DFT results

Compound & Space group & Theory & Remark & Result & lab value \\
\hline
PdCa₃Sr & Pm-3m & DFT-PBEsol & - & computed band gap 0.00 eV & - \\
V₃LaO₉ & P2₁/m & DFT (r2SCAN) & - & volume 13.3 Å³/atom & - \\
RhBO₃ & R-3c & DFT (r2SCAN) & - & Fröhlich coupling α of the electrons 0.46; binding of the electrons' large polaron 45.8 meV; mean energy of the longitudinal polar phonons 99 meV; electronic permittivity behind the polarons 6.91; static permittivity behind the polarons 8.5 & - \\
Ba₄OBr₃Cl₃ & P6₃mc & r2SCAN+rVV10 & - & formation energy -2.86 eV/atom & - \\
NbTe₂ & Fd-3m & r2SCAN+rVV10 & the magnetic order is undecided & net magnetic moment 0.03 μB/atom & - \\
NaPH₂S₄ & P2₁ & r2SCAN+rVV10 & - & volume 19.6 Å³/atom & - \\
TiLaRbO₄ & P4/nmm & DFT (r2SCAN) & with a line 86% as strong at 234 cm⁻¹ & strongest Raman line between 120 and 400 cm⁻¹ 307 cm⁻¹ & - \\
ZnSi3P2 & Imm2 & DFT (r2SCAN) & - & net magnetic moment 0.00 μB/atom & - \\
Na3TiPt2 & P4/mmm & r2SCAN, for the best-conducting or the mean polarisation & - & energy of the lowest plasmon for the best-conducting or the mean polarisation 9.51 eV & - \\
GaPt₂ & Fm-3m & DFT (r2SCAN) & - & density 15.53 g/cm³; energy above competing phases 14 meV/atom; cohesive energy 5.30 eV/atom; states at Fermi level 0.34 per eV per atom & - \\
HfSeS & P3m1 & hybrid DFT (HSE06) & - & computed least direct gap 2.42 eV & - \\
Ca3AsP & R-3 & the Wannier-Mott model (on r2SCAN's masses and permittivity) & - & binding energy of the exciton by the Wannier-Mott model 0.060 eV; radius of the exciton by the Wannier-Mott model 18.3 Å & - \\
PbNiTh & F-43m & DFT (r2SCAN) & - & volume 24.2 Å³/atom & - \\
KICl & I4/mmm & hybrid DFT (HSE06) & - & computed band gap 2.56 eV & - \\
Ca₃SbN & P6₃/mmc & DFT (r2SCAN) & - & formation energy -1.29 eV/atom & - \\
VNa₃S₄ & I-43m & r2SCAN+rVV10 & - & computed Kane energy of the transition across the least direct gap 0.91 eV & - \\
Cd₄Rh₃La₂O₂ & I4/mmm & DFT (r2SCAN) & - & formation energy -1.07 eV/atom & - \\
CuAsTe & Pnma & r2SCAN+rVV10 & - & formation energy -0.05 eV/atom & - \\
Sb2S3 & P21/m & r2SCAN+rVV10 & - & density 4.51 g/cm³; energy above competing phases 21 meV/atom; cohesive energy 3.26 eV/atom & Sb2S3 (Pnma): cohesive energy = 3.12 eV per atom (heats of formation); Sb2S3 (stibnite, Pnma): density = 4.63 g/cm³ (calculated from X-ray cell) \\
LiAg3Br4 & Pm-3m & an optimally tuned hybrid (PBE-based, with a spin-orbit correction) & - & computed excess of the least direct gap over the band gap, by the optimally tuned hybrid 1.71 eV & - \\
Bi₃Zr₅Se & P6₃/mcm & DFT (r2SCAN) & - & net magnetic moment 0.00 μB/atom & - \\
GaAu₂Cs & R-3m & DFT-PBEsol & - & phonon-limited resistivity at 300 K 51.8 μΩ cm & - \\
Sn₂KSbTe₄ & C2/m & r2SCAN+rVV10 & - & computed least direct gap 0.59 eV & - \\
Ti2MoCd & P4/mmm & DFT-PBEsol & - & logarithmic mean energy of the phonons that couple 18.6 meV; London penetration depth without defects 60 nm; coherence length without defects 385 nm; spread of the superconducting gap over the Fermi surface 105 %; product of λ and the phonons' mean square energy 217 meV²; depairing current density without defects 7 MA/cm² & - \\